Relaxed structures from a DFT study of a Ge vacancy near the interface of HfO2 on Ge(001)

They can include metastable forms and reference structures, such as a clean host or a free molecule. Learned potentials proposed many of the starting structures, and made any amorphous part.

A periodic cell (Ge87H4Hf37O86, charge -4), relaxed in r2SCAN:
214
Lattice="11.3521 0 0 0 11.3521 0 -0.0988 -0.4446 27.7928" pbc="T T T"
Ge 0.355 2.413 0.49
Ge 8.164 5.493 0.522
Ge 5.868 7.915 0.486
Ge 11.124 8.733 0.494
Ge 2.654 0.02 0.634
Ge 5.112 3.202 0.635
Ge 3.294 4.976 0.608
Ge 8.82 11.252 0.691
Ge 9.837 6.987 1.702
Ge 7.097 9.751 1.716
Ge 4.223 1.346 1.943
Ge 1.479 4.061 1.942
Ge 4.211 6.85 1.932
Ge 6.94 4.057 2.034
Ge 1.317 9.868 2.019
Ge 10.108 1.364 2.091
Ge 11.318 5.574 3.184
Ge 5.689 11.192 3.219
Ge 2.805 8.376 3.288
Ge 8.497 8.384 3.27
Ge 8.512 2.718 3.374
Ge 2.803 2.655 3.465
Ge 5.654 5.567 3.466
Ge 0.03 11.241 3.558
Ge 7.102 1.224 4.726
Ge 9.942 4.196 4.737
Ge 1.389 6.941 4.701
Ge 4.257 9.809 4.708
Ge 4.237 4.11 4.835
Ge 7.1 7.016 4.797
Ge 9.885 9.769 4.799
Ge 1.448 1.299 4.946
Ge 5.709 2.673 6.177
Ge -0.003 2.779 6.237
Ge 2.811 5.56 6.19
Ge 8.547 5.603 6.199
Ge 0 8.356 6.169
Ge 5.66 8.422 6.193
Ge 8.484 11.203 6.211
Ge 2.902 11.21 6.258
Ge 9.919 1.304 7.606
Ge 7.12 4.136 7.584
Ge 4.227 6.994 7.616
Ge 1.43 9.766 7.607
Ge 4.331 1.292 7.671
Ge 1.444 4.173 7.678
Ge 9.968 6.985 7.664
Ge 7.077 9.811 7.655
Ge 0.003 -0.138 8.998
Ge 8.542 2.746 9.04
Ge 5.682 5.555 8.997
Ge 2.929 2.762 9.066
Ge 0.076 5.627 9.102
Ge 2.814 8.387 9.088
Ge 8.527 8.409 9.059
Ge 5.694 11.204 9.12
Ge 1.486 1.256 10.365
Ge 10.007 4.161 10.449
Ge 7.029 7.034 10.438
Ge 7.144 1.316 10.471
Ge 4.262 4.264 10.548
Ge 4.279 9.753 10.528
Ge 9.954 9.829 10.508
Ge 1.485 6.976 10.632
Ge 0.171 2.713 11.789
Ge 5.749 2.767 11.839
Ge 8.51 5.603 11.773
Ge 8.603 -0.039 11.938
Ge 2.759 11.152 11.883
Ge 5.425 8.127 12.032
Ge 0.082 8.514 12.001
Ge 3.195 5.9 12.16
Ge 4.18 1.374 13.129
Ge 6.995 9.844 13.086
Ge 1.525 4.248 13.188
Ge 10.229 1.278 13.316
Ge 7.294 4.089 13.273
Ge 9.926 6.986 13.268
Ge 1.71 9.605 13.605
Ge 5.64 5.604 14.342
Ge 5.549 -0.08 14.449
Ge 10.935 5.078 14.4
Ge 9.306 3.211 14.457
Ge 8.208 8.291 14.532
Ge 2.703 2.631 14.667
O 6.868 7.063 14.769
Ge 0.425 0.092 14.918
Ge 4.049 8.315 15.115
O 4.351 10.275 15.344
H 6.323 0.731 15.517
O 1.567 1.435 15.57
H -0.043 5.348 15.844
O 3.57 2.989 16.157
O 6.006 5.11 16.161
O 9.027 2.829 16.259
O 8.251 8.605 16.345
O 3.092 5.831 16.414
O 10.851 -0.117 16.453
O 2.799 8.568 16.469
O 5.231 8.332 16.723
O 8.57 5.834 16.823
Hf 6.666 7.005 16.875
O -0.005 8.181 17.008
O 7.996 0.312 17.181
Hf 7.615 4.01 17.233
O 4.335 0.695 17.463
O 5.849 3.043 17.544
Hf 1.824 7.066 17.452
Hf 4.048 9.996 17.503
Hf 3.995 4.53 17.567
O 2.081 10.764 17.579
Hf 2.41 1.456 17.721
O 0.222 5.801 17.773
Hf 9.818 1.537 17.922
Hf 6.308 1.143 18.001
Hf 9.88 6.983 18.022
O 2.099 3.458 18.085
Hf 8.126 9.845 18.124
Hf 0.232 9.974 18.082
O 6.082 10.295 18.292
O 5.44 6.011 18.417
O 0.474 1.253 18.593
O 7.675 7.61 18.575
O 8.101 2.332 18.743
O 9.741 -0.273 18.803
O 10.347 3.481 18.794
O 2.682 5.76 18.894
O 7.718 4.799 19.017
O 1.672 8.4 18.997
O 9.87 8.809 18.973
Hf 0.747 4.417 19.194
O 3.909 9.867 19.547
O 2.829 1.226 19.789
O 4.218 3.82 19.848
O 5.75 1.004 19.905
O 10.073 6.169 19.877
Hf 6.683 6.396 19.927
O 7.745 10.215 20.137
O 0.465 10.384 20.102
Hf 8.968 3.866 20.342
O 5.97 8.191 20.538
Hf 5.715 10.264 20.556
O 1.191 3.053 20.729
Hf 0.925 1.025 20.771
O 10.165 1.522 20.809
Hf 3.314 5.482 20.806
Hf 2.355 9.139 20.751
Hf 4.388 2.125 20.868
O 1.165 5.576 20.934
Hf 9.639 10.27 20.854
O 7.861 5.417 21.306
O 3.308 7.403 21.316
O 5.298 5.784 21.486
O 10.385 4.384 21.735
Hf 10.765 6.653 21.771
O 9.416 8.466 21.828
O 8.035 2.979 21.991
O 0.768 8.268 21.996
O 4.157 9.597 22.009
O 1.927 10.859 22.019
O 5.379 0.36 22.274
O 8.284 0.095 22.424
O 3.143 1.771 22.419
Hf 5.116 7.786 22.382
O 10.751 10.986 22.444
O 5.263 3.175 22.543
Hf 0.86 4 22.534
O 2.913 4.454 22.511
Hf 9.496 1.656 22.709
Hf 6.753 4.513 22.712
O 6.69 9.223 22.793
O 0.308 2.001 23.075
Hf 3.58 -0.109 23.286
O 6.709 6.715 23.335
O 9.455 6.422 23.35
Hf 0.584 9.709 23.416
O 0.586 5.815 23.484
Hf 8.336 8.186 23.636
Hf 6.725 -0.233 23.779
Hf 3.68 3.253 23.93
O 2.48 9.704 24.174
O 4.555 7.488 24.313
O 9.594 3.412 24.405
O 10.332 8.905 24.447
O 1.641 3.67 24.582
O 7.314 4.627 24.644
O 9.755 0.954 24.713
O 4.935 10.502 24.678
O 2.857 1.388 24.825
O 7.138 1.53 24.774
O 4.739 4.712 24.831
O 8.038 9.919 24.881
Hf 0.848 1.657 25.027
Hf 9.276 5.389 25.043
O 0.436 -0.35 25.145
Hf 6.015 6.278 25.252
Hf 1.348 5.708 25.397
O 8.054 7.032 25.454
Hf 3.615 8.831 25.573
Hf 9.824 10.483 25.609
O 2.139 7.483 25.72
Hf 8.63 2.291 25.78
O 10.917 5.725 26.143
O 11.011 2.32 26.645
O 5.203 7.783 26.645
O 8.607 4.096 26.921
O 2.481 4.852 26.861
O 8.637 0.463 27.008
H 5.505 2.355 27.025
H 0.397 7.933 26.998
O 3.292 9.931 27.22
O 1.487 0.811 27.635
O 6.687 6.014 27.584
O 9.919 9.653 27.601

A periodic cell (Ge87H4Hf37O86, charge -4), relaxed in r2SCAN:
214
Lattice="11.3521 0 0 0 11.3521 0 -0.0988 -0.4446 27.7928" pbc="T T T"
Ge 0.331 2.404 0.5
Ge 8.142 5.481 0.529
Ge 5.855 7.905 0.497
Ge 11.096 8.709 0.47
Ge 2.628 0.013 0.634
Ge 5.087 3.175 0.613
Ge 3.274 4.95 0.6
Ge 8.794 11.241 0.683
Ge 9.814 6.97 1.693
Ge 7.076 9.738 1.713
Ge 4.196 1.332 1.938
Ge 1.46 4.046 1.941
Ge 4.188 6.826 1.918
Ge 6.912 4.024 2.013
Ge 1.294 9.832 1.988
Ge 10.079 1.344 2.084
Ge 11.29 5.552 3.17
Ge 5.66 11.174 3.204
Ge 2.773 8.346 3.267
Ge 8.474 8.361 3.258
Ge 8.479 2.689 3.358
Ge 5.625 5.532 3.445
Ge 2.776 2.632 3.46
Ge -0.003 11.197 3.522
Ge 7.073 1.198 4.712
Ge 9.91 4.163 4.711
Ge 1.358 6.919 4.681
Ge 4.228 9.778 4.677
Ge 4.208 4.087 4.824
Ge 7.076 6.98 4.768
Ge 9.852 9.744 4.786
Ge 1.412 1.247 4.904
Ge 11.319 8.329 6.149
Ge 5.681 2.646 6.157
Ge 11.31 2.721 6.185
Ge 2.778 5.542 6.164
Ge 8.514 5.563 6.172
Ge 5.631 8.388 6.151
Ge 2.866 11.168 6.22
Ge 8.441 11.168 6.2
Ge 4.297 1.248 7.621
Ge 9.876 1.272 7.582
Ge 1.401 4.118 7.597
Ge 7.086 4.111 7.567
Ge 9.927 6.949 7.628
Ge 4.202 6.975 7.585
Ge 1.4 9.734 7.583
Ge 7.024 9.768 7.638
Ge 2.91 2.746 8.975
Ge 8.488 2.701 9.017
Ge 0.02 5.542 9.019
Ge 5.653 5.543 8.974
Ge 8.47 8.353 9.033
Ge -0.032 11.178 8.965
Ge 2.785 8.351 9.061
Ge 5.622 11.155 9.096
Ge 1.465 1.272 10.266
Ge 7.088 1.254 10.433
Ge 9.947 4.128 10.415
Ge 4.231 4.224 10.486
Ge 1.494 6.819 10.504
Ge 6.973 7.011 10.459
Ge 9.923 9.756 10.454
Ge 4.217 9.704 10.556
Ge 0.149 2.707 11.708
Ge 2.698 -0.152 11.831
Ge 5.702 2.732 11.793
Ge 8.45 5.545 11.775
Ge 0.055 8.299 11.835
Ge 8.589 -0.066 11.87
Ge 3.147 5.831 12.097
Ge 5.385 8.107 12.095
Ge 4.139 1.373 13.123
Ge 1.492 4.201 13.143
Ge 6.985 9.873 13.069
Ge 10.379 1.101 13.185
Ge 9.9 6.921 13.243
Ge 0.771 10.275 13.167
Ge 7.275 3.976 13.274
Ge 5.593 0.002 14.44
Ge 9.327 3.061 14.419
Ge 10.909 5.006 14.377
Ge 5.723 5.604 14.354
Ge 8.246 8.343 14.501
Ge 2.814 2.765 14.678
O 6.967 7.056 14.759
Ge 0.581 0.445 15.207
Ge 3.811 7.57 15.328
H 6.396 0.924 15.414
O 4.476 10.413 15.405
O 3.928 3.536 15.765
H -0.045 5.307 15.814
O 1.838 1.695 15.88
O 6.109 5.163 16.195
O 9.074 2.82 16.265
O 8.217 8.675 16.332
O 3.227 6.083 16.428
O 2.672 8.574 16.437
O 10.877 0.078 16.637
O 5.114 8.162 16.663
O 8.636 5.867 16.837
Hf 6.741 7.055 16.858
O -0.042 8.191 17.089
O 8.012 0.353 17.23
Hf 7.693 4.041 17.248
Hf 4.045 9.976 17.294
O 4.327 0.767 17.505
Hf 4.158 4.552 17.529
O 5.876 3.108 17.581
Hf 1.769 7.12 17.566
O 2.051 10.746 17.566
O 0.242 5.791 17.858
Hf 6.297 1.177 17.991
Hf 2.429 1.359 17.99
Hf 9.839 1.579 18
O 2.336 3.421 17.975
Hf 9.88 6.981 18.104
Hf 8.124 9.886 18.132
Hf 0.201 9.994 18.158
O 6.066 10.276 18.21
O 5.493 6.009 18.442
O 7.699 7.65 18.577
O 0.503 1.343 18.759
O 8.116 2.396 18.755
O 10.405 3.54 18.794
O 9.744 -0.225 18.905
O 2.728 5.716 18.86
O 7.81 4.859 19.023
O 9.855 8.854 19.02
Hf 0.913 4.31 19.127
O 1.618 8.39 19.073
O 3.888 9.833 19.456
O 5.763 1.01 19.891
O 4.267 3.809 19.902
Hf 6.728 6.419 19.94
O 2.87 1.158 19.983
O 10.036 6.245 19.956
O 7.691 10.232 20.13
O 0.535 10.421 20.128
Hf 9.037 3.905 20.374
O 5.988 8.211 20.545
Hf 5.639 10.265 20.462
O 1.255 3.053 20.742
O 10.136 1.707 20.843
Hf 3.349 5.497 20.803
Hf 2.391 9.194 20.762
Hf 0.852 1.032 20.922
O 1.193 5.55 20.876
Hf 9.561 10.258 20.899
Hf 4.453 2.13 20.956
O 7.883 5.44 21.327
O 3.325 7.425 21.309
O 5.328 5.812 21.494
O 10.413 4.439 21.794
Hf 10.799 6.676 21.804
O 9.409 8.481 21.863
O 8.033 3.019 22.01
O 0.784 8.304 22.007
O 4.174 9.637 21.98
O 1.94 10.887 22.088
O 5.384 0.388 22.274
O 10.791 -0.285 22.374
O 8.314 0.092 22.408
Hf 5.135 7.806 22.388
O 3.181 1.812 22.506
Hf 0.902 4.035 22.521
O 2.956 4.496 22.53
O 5.286 3.201 22.614
Hf 9.47 1.711 22.74
Hf 6.769 4.548 22.727
O 6.706 9.209 22.849
O 0.321 2.026 23.059
Hf 3.597 -0.079 23.328
O 9.489 6.44 23.393
O 6.717 6.721 23.36
Hf 0.606 9.753 23.41
O 0.66 5.863 23.466
Hf 8.344 8.19 23.685
Hf 6.736 -0.237 23.762
Hf 3.68 3.285 23.98
O 2.497 9.696 24.18
O 4.556 7.503 24.313
O 9.589 3.416 24.413
O 10.346 8.946 24.433
O 1.633 3.688 24.572
O 9.79 0.968 24.722
O 7.188 1.532 24.735
O 7.305 4.641 24.666
O 4.955 10.528 24.686
O 2.847 1.406 24.881
O 4.722 4.743 24.904
O 8.057 9.943 24.899
Hf 0.839 1.68 25.036
O 0.457 -0.332 25.136
Hf 9.265 5.391 25.069
Hf 6.006 6.29 25.274
Hf 1.361 5.721 25.397
O 8.064 7.046 25.485
Hf 3.615 8.827 25.59
Hf 9.842 10.499 25.62
Hf 8.643 2.289 25.797
O 2.155 7.483 25.77
O 10.926 5.722 26.129
O 10.996 2.329 26.652
O 5.205 7.795 26.654
O 8.607 4.094 26.927
O 2.456 4.816 26.855
O 8.631 0.469 27.006
H 5.465 2.322 27
H 0.334 7.92 26.955
O 3.294 9.948 27.217
O 1.448 0.793 27.637
O 6.67 6.005 27.585
O 9.903 9.65 27.598

A periodic cell (Ge87H4Hf37O86), relaxed in HSE06:
214
Lattice="11.3521 0 0 0 11.3521 0 -0.0988 -0.4446 27.7928" pbc="T T T"
Ge 0.354 2.452 0.497
Ge 8.164 5.532 0.534
Ge 5.866 7.956 0.51
Ge 11.08 8.786 0.46
Ge 2.664 0.063 0.613
Ge 5.098 3.245 0.671
Ge 3.292 5.018 0.663
Ge 8.784 11.302 0.677
Ge 9.814 7.031 1.696
Ge 7.078 9.797 1.724
Ge 4.199 1.383 1.953
Ge 1.453 4.097 1.957
Ge 6.926 4.107 2.044
Ge 4.203 6.896 1.956
Ge 1.299 9.905 1.975
Ge 10.086 1.392 2.08
Ge 11.275 5.606 3.171
Ge 5.66 11.224 3.213
Ge 2.762 8.407 3.275
Ge 8.468 8.415 3.26
Ge 8.482 2.745 3.357
Ge 2.765 2.676 3.461
Ge 5.623 5.595 3.475
Ge 0 11.252 3.525
Ge 7.066 1.26 4.71
Ge 9.894 4.222 4.718
Ge 1.339 6.965 4.683
Ge 4.221 9.836 4.685
Ge 4.191 4.134 4.816
Ge 7.062 7.051 4.779
Ge 9.854 9.794 4.774
Ge 1.4 1.311 4.918
Ge 5.654 2.7 6.148
Ge 11.295 8.37 6.147
Ge 11.281 2.778 6.193
Ge 2.745 5.567 6.158
Ge 8.475 5.616 6.167
Ge 5.613 8.446 6.17
Ge 2.847 11.212 6.218
Ge 8.454 11.231 6.172
Ge 4.262 1.31 7.612
Ge 9.865 1.321 7.587
Ge 1.358 4.166 7.623
Ge 7.052 4.157 7.559
Ge 4.158 7.007 7.557
Ge 9.879 6.997 7.618
Ge 1.37 9.781 7.568
Ge 7.045 9.847 7.604
Ge 5.585 5.577 8.947
Ge 5.668 -0.093 9.032
Ge 11.306 -0.135 8.966
Ge 2.799 2.714 9.004
Ge 8.468 2.762 8.999
Ge 11.278 5.57 9.023
Ge 2.743 8.377 9.025
Ge 8.471 8.446 9.027
Ge 1.383 1.245 10.392
Ge 7.093 1.342 10.435
Ge 4.191 4.175 10.417
Ge 6.987 7.015 10.36
Ge 4.193 9.831 10.363
Ge 9.9 4.138 10.453
Ge 1.283 6.989 10.47
Ge 9.92 9.845 10.48
Ge 8.429 5.643 11.746
Ge 2.79 -0.175 11.828
Ge 0.003 2.651 11.816
Ge 5.622 2.744 11.795
Ge 2.681 5.529 11.832
Ge 5.585 8.446 11.793
Ge 8.575 -0.01 11.871
Ge 11.282 8.412 11.984
Ge 7.097 4.152 13.138
Ge 3.927 7.155 13.149
Ge 7.006 9.973 13.106
Ge 4.175 1.326 13.164
Ge 1.29 4.122 13.302
Ge 9.785 6.968 13.339
Ge 10.074 1.265 13.406
Ge 1.613 9.611 13.401
O 2.732 8.279 13.843
Ge 5.639 5.731 14.362
Ge 9.001 3.249 14.494
Ge 10.724 5.043 14.484
Ge 8.058 8.332 14.527
Ge 5.586 -0.049 14.558
Ge 2.644 2.533 14.638
O 6.619 7.232 14.755
Ge 0.4 -0.017 14.941
O 4.596 10.201 15.438
H 6.493 0.831 15.467
O 1.549 1.319 15.498
H 11.139 5.317 15.921
O 3.539 2.841 16.099
O 5.78 5.24 16.073
O 8.537 3.039 16.179
O 7.861 8.801 16.228
O 3.101 5.629 16.322
O 10.987 10.907 16.433
O 1.081 8.359 16.471
O 8.351 5.953 16.681
Hf 6.465 7.178 16.913
O 4.691 7.999 17.188
Hf 7.448 4.194 17.404
Hf 2.004 6.916 17.386
Hf 4.309 9.975 17.439
O 2.33 10.671 17.378
O 8.335 0.448 17.526
O 4.471 0.755 17.51
O 5.782 3.057 17.528
Hf 4.024 4.372 17.536
Hf 2.542 1.341 17.656
O 0.274 5.883 17.877
Hf 0.553 9.707 17.915
O 6.285 10.354 17.92
Hf 6.423 1.161 18.037
O 10.083 8.532 17.954
O 2.198 3.335 18.071
Hf 8.341 9.796 18.084
Hf 9.692 6.607 18.203
O 5.83 5.697 18.411
O 0.562 1.2 18.599
Hf 9.856 1.431 18.585
O 7.674 7.703 18.567
O 7.987 2.612 18.863
O 10.431 3.508 18.902
O 2.829 5.592 18.892
O 1.94 8.239 18.922
O 8.301 5.15 18.994
O 9.972 10.741 19.123
Hf 0.889 4.299 19.21
O 4.133 9.901 19.572
O 2.975 1.167 19.753
O 5.869 0.915 19.92
O 4.316 3.741 19.899
O 1.05 10.322 19.856
Hf 6.822 6.42 19.989
O 7.712 10.133 20.04
O 10.137 6.45 20.153
Hf 8.955 3.806 20.449
Hf 1.178 0.858 20.648
O 9.808 1.553 20.622
O 6.028 8.141 20.588
O 1.214 2.927 20.747
Hf 2.547 9.131 20.676
Hf 5.785 10.241 20.718
Hf 3.412 5.415 20.828
Hf 4.502 2.062 20.902
O 1.17 5.471 20.945
Hf 9.359 10.524 21.129
O 7.85 5.323 21.338
O 3.375 7.33 21.343
O 5.372 5.759 21.492
O 10.379 3.925 21.88
Hf 10.982 6.822 21.901
O 9.496 8.681 21.918
O 0.897 8.382 22.042
O 2.072 10.843 22.017
O 7.976 2.98 22.122
O 4.211 9.552 22.076
O 10.968 -0.082 22.2
O 5.424 0.355 22.316
O 3.188 1.759 22.426
Hf 5.144 7.744 22.415
O 8.3 0.233 22.471
O 5.317 3.129 22.545
O 2.988 4.409 22.504
Hf 0.959 3.935 22.56
O 6.758 9.302 22.744
Hf 9.642 1.925 22.795
Hf 6.73 4.509 22.803
Hf 3.637 -0.093 23.337
O 9.542 6.507 23.346
O 0.339 2.098 23.362
O 6.778 6.758 23.357
Hf 0.635 9.912 23.364
O 0.636 5.755 23.483
Hf 8.373 8.242 23.658
Hf 6.754 -0.173 23.885
Hf 3.803 3.25 23.942
O 2.448 9.832 24.278
O 9.52 3.421 24.437
O 4.617 7.524 24.352
O 10.368 9.093 24.387
O 1.819 3.717 24.636
O 9.437 0.973 24.653
O 7.372 4.665 24.726
O 4.88 4.766 24.704
O 4.987 10.476 24.696
O 3.066 1.428 24.884
O 6.856 1.61 24.911
O 8.017 9.918 24.929
Hf 9.336 5.425 25.032
O 0.361 -0.144 25.079
Hf 1.086 1.753 25.209
Hf 6.092 6.338 25.29
Hf 1.421 5.727 25.423
O 8.126 7.065 25.463
Hf 3.641 8.858 25.59
Hf 9.802 10.6 25.601
O 2.178 7.506 25.71
Hf 8.432 2.357 25.771
O 10.973 5.732 26.131
O 11.079 2.389 26.656
O 5.218 7.821 26.676
O 2.552 4.914 26.897
O 8.59 0.542 27.022
O 8.626 4.123 26.968
H 0.32 7.966 26.951
H 5.461 2.402 27.05
O 3.324 9.955 27.242
O 1.525 0.882 27.604
O 6.704 6.075 27.61
O 9.893 9.725 27.595

A periodic cell (Ge87H4Hf37O86, charge -1, net moment 1 μB), relaxed in HSE06:
214
Lattice="11.3521 0 0 0 11.3521 0 -0.0988 -0.4446 27.7928" pbc="T T T"
Ge 0.334 2.457 0.488
Ge 8.151 5.528 0.518
Ge 5.859 7.948 0.504
Ge 11.071 8.774 0.476
Ge 2.644 0.075 0.598
Ge 5.07 3.241 0.664
Ge 3.269 5.015 0.671
Ge 8.784 11.287 0.672
Ge 9.792 7.024 1.705
Ge 7.063 9.791 1.724
Ge 4.176 1.381 1.956
Ge 1.431 4.094 1.963
Ge 6.907 4.101 2.03
Ge 4.191 6.892 1.954
Ge 1.284 9.914 1.974
Ge 10.073 1.387 2.078
Ge 11.252 5.602 3.183
Ge 5.637 11.218 3.217
Ge 2.749 8.409 3.27
Ge 8.447 8.41 3.272
Ge 8.462 2.742 3.354
Ge 2.74 2.668 3.471
Ge 5.609 5.587 3.476
Ge 11.334 11.252 3.535
Ge 7.046 1.255 4.713
Ge 9.871 4.215 4.727
Ge 1.32 6.972 4.684
Ge 4.199 9.828 4.696
Ge 4.171 4.13 4.824
Ge 7.042 7.044 4.794
Ge 9.83 9.793 4.788
Ge 1.376 1.308 4.939
Ge 5.629 2.688 6.16
Ge 11.255 2.779 6.217
Ge 2.719 5.567 6.164
Ge 8.46 5.611 6.184
Ge 5.594 8.441 6.188
Ge 11.278 8.372 6.161
Ge 2.822 11.2 6.234
Ge 8.418 11.223 6.192
Ge 4.238 1.293 7.628
Ge 9.838 1.308 7.604
Ge 7.031 4.149 7.571
Ge 1.336 4.176 7.644
Ge 4.126 7.006 7.574
Ge 9.863 7 7.638
Ge 1.344 9.778 7.602
Ge 7.011 9.84 7.642
Ge 11.286 -0.121 9.002
Ge 2.765 2.697 9.006
Ge 8.439 2.749 9.018
Ge 5.558 5.569 8.955
Ge 5.601 -0.129 9.08
Ge 11.277 5.6 9.057
Ge 2.732 8.382 9.063
Ge 8.473 8.458 9.059
Ge 1.421 1.206 10.431
Ge 7.045 1.323 10.444
Ge 4.172 4.145 10.415
Ge 9.885 4.142 10.45
Ge 6.948 7.027 10.359
Ge 1.259 7.034 10.54
Ge 9.956 9.818 10.546
Ge 4.071 9.883 10.473
Ge 8.383 5.624 11.729
Ge 0.002 2.642 11.795
Ge 5.558 2.69 11.828
Ge 2.67 5.509 11.818
Ge 5.519 8.437 11.803
Ge 8.548 -0.027 11.866
Ge 2.463 10.96 12.033
Ge 0.082 8.542 12.167
Ge 4.034 1.232 13.098
Ge 7.107 4.083 13.118
Ge 6.967 9.96 13.104
Ge 3.984 7.011 13.199
Ge 9.778 6.983 13.243
Ge 1.276 4.12 13.299
Ge 10.05 1.27 13.386
O 2.893 7.934 14.238
Ge 5.713 5.653 14.342
Ge 10.694 5.069 14.437
Ge 5.519 -0.045 14.517
Ge 9.02 3.243 14.454
Ge 8.053 8.313 14.496
Ge 1.49 9.019 14.507
Ge 2.667 2.558 14.647
O 6.614 7.206 14.77
Ge 0.392 0.081 15.025
H 6.418 0.834 15.455
O 4.585 10.191 15.466
O 1.539 1.439 15.612
H 11.096 5.353 15.877
O 3.587 2.867 16.119
O 5.813 5.219 16.093
O 8.57 3.042 16.165
O 1.178 8.415 16.234
O 7.843 8.796 16.221
O 3.133 5.621 16.34
O 10.948 -0.242 16.584
O 8.359 5.975 16.671
Hf 6.465 7.18 16.895
O 4.663 7.98 17.218
Hf 7.489 4.199 17.364
Hf 2.088 6.928 17.359
Hf 4.314 9.975 17.44
O 2.32 10.687 17.377
O 8.341 0.424 17.516
O 4.488 0.751 17.508
Hf 4.08 4.367 17.546
Hf 2.57 1.376 17.623
O 5.818 3.06 17.557
O 0.34 5.941 17.84
O 10.168 8.548 17.849
Hf 6.446 1.157 18.011
Hf 8.357 9.78 18.048
Hf 0.517 9.871 18.02
O 6.289 10.328 17.962
O 2.235 3.359 18.1
Hf 9.726 6.632 18.155
O 5.862 5.713 18.421
Hf 9.911 1.406 18.51
O 0.628 1.166 18.642
O 7.736 7.707 18.555
O 8.04 2.59 18.828
O 1.92 8.329 18.827
O 10.488 3.486 18.865
O 2.862 5.657 18.879
O 8.362 5.138 18.963
O 10.023 10.707 19.085
Hf 0.909 4.34 19.192
O 4.137 9.917 19.574
O 3.029 1.183 19.757
O 5.909 0.929 19.905
O 4.34 3.759 19.89
O 1.039 10.344 19.919
Hf 6.878 6.43 19.969
O 7.763 10.143 20.025
O 10.179 6.522 20.105
Hf 8.973 3.757 20.401
O 9.832 1.521 20.575
O 6.063 8.151 20.556
Hf 1.264 0.918 20.683
O 1.254 2.97 20.733
Hf 2.571 9.143 20.67
Hf 5.823 10.25 20.681
Hf 3.445 5.424 20.818
Hf 4.545 2.071 20.898
O 1.185 5.499 20.93
Hf 9.404 10.55 21.113
O 7.897 5.305 21.299
O 3.406 7.347 21.3
O 5.405 5.768 21.473
O 10.397 3.9 21.84
Hf 10.991 6.851 21.88
O 9.535 8.7 21.909
O 0.93 8.387 22.033
O 2.104 10.84 22.015
O 7.989 2.963 22.083
O 4.239 9.563 22.057
O 10.988 -0.066 22.227
O 5.449 0.372 22.294
O 3.193 1.765 22.39
Hf 5.18 7.761 22.391
O 8.325 0.24 22.451
O 3.002 4.435 22.499
O 5.328 3.15 22.555
Hf 0.968 3.962 22.551
O 6.781 9.313 22.719
Hf 9.67 1.924 22.78
Hf 6.77 4.515 22.765
Hf 3.665 -0.081 23.328
O 0.369 2.11 23.344
O 9.55 6.509 23.321
O 6.8 6.771 23.325
Hf 0.658 9.916 23.364
O 0.641 5.771 23.464
Hf 8.392 8.248 23.641
Hf 6.781 -0.16 23.868
Hf 3.808 3.279 23.945
O 4.641 7.542 24.324
O 2.478 9.843 24.263
O 9.523 3.426 24.409
O 10.399 9.086 24.384
O 9.489 0.969 24.636
O 1.821 3.732 24.627
O 7.363 4.69 24.684
O 5.017 10.495 24.68
O 4.849 4.781 24.753
O 3.078 1.446 24.86
O 6.913 1.609 24.902
O 8.044 9.927 24.903
Hf 9.331 5.43 25.019
O 0.392 -0.146 25.076
Hf 1.094 1.755 25.21
Hf 6.093 6.348 25.275
Hf 1.424 5.735 25.42
O 8.134 7.079 25.44
Hf 3.654 8.863 25.585
Hf 9.829 10.592 25.599
O 2.197 7.511 25.682
Hf 8.493 2.338 25.779
O 10.969 5.739 26.104
O 11.046 2.381 26.635
O 5.218 7.827 26.663
O 8.62 4.135 26.931
O 2.506 4.921 26.91
O 8.614 0.527 27.004
H 5.423 2.397 27.041
H 0.308 7.941 26.971
O 3.304 9.977 27.211
O 1.519 0.907 27.57
O 6.699 6.075 27.575
O 9.893 9.712 27.581
